Computed values

DFT (PBEsol) predicts that Tl2AlGaSe4 [I-42m] (remark: doubtful: the gap is so narrow that the bands may be inverted) has a mean electron effective mass of 0.29 m_e.
PBEsol+SOC gives the (100) surface of CoPt3Ni2 [C2/m] (19.4 Å film) a net magnetic moment of 0.70 μB/atom.
DFT (PBEsol) gives nitrogen-site oxygen (site 3 of 8) in Al3Ga4InN8 [Pm, No. 6] (substituted fraction x = 1/16) a substitution energy of -0.91 eV.
DFT (PBEsol) predicts that the (110) Pb2HgBr4 surface [C2/m, No. 12] (d_slab = 4.2 Å) has an electron affinity of 3.97 eV.
DFT-LDA gives Al4Cu5Ni [P3m1, No. 156] a density of states within about 0.4 eV of the Fermi level of 0.493 states/eV per atom.
r2SCAN meta-GGA gives a neutral Cu-on-Ti antisite (next to 4 Cu and 8 Ti) in Ti3Cu [P4/mmm] (32-atom cell, Cu-rich) a formation energy of 0.42 eV.
r2SCAN meta-GGA predicts that the (100) Ac2CsF7 surface [Cmmm, No. 65] (d_slab = 15.5 Å) has a surface energy of 0.39 J/m2.
HSE06 hybrid DFT gives the (101) Ir5MoTi4 surface [P4/mmm, No. 123] (d_slab = 8.5 Å) (remark: doubtful: it includes the strain energy of another functional's geometry) a surface energy of 2.78 J/m2.
DFT (PBEsol) gives HfRhNiZn [I-4m2] (remark: without LO-TO splitting) a highest zone-center phonon frequency of 200 cm-1.
OFR2 predicts that AlCu4Hf [F-43m, No. 216] has a density of states within about 0.4 eV of the Fermi level of 0.442 states/eV per atom.
HSE06 hybrid DFT gives TiWHf2O8 [Cmm2, No. 35] (remark: doubtful: it includes the strain energy of another functional's geometry) a formation energy of -2.99 eV/atom.
r2SCAN+SOC gives the (110) RuV8 surface [I4/mmm, No. 139] (d_slab = 6.3 Å) a work function of 4.89 eV.